Simulation summary

crystal & symmetry & functional & remark & net moment [μB/atom] \\
\hline
Hf6BiTe & P4/mmm & r²SCAN & the magnetic order is undecided & 0.04 \\